Simulation summary

According to PBEsol+D3(BJ), Sr$_{2}$N (R$\bar{3}$m) (on the lattice of Ca2N) has a density of states within about 0.2 eV of the Fermi level of 0.347 states/eV per atom and a mean Fermi velocity of 4.276 10⁵ m/s.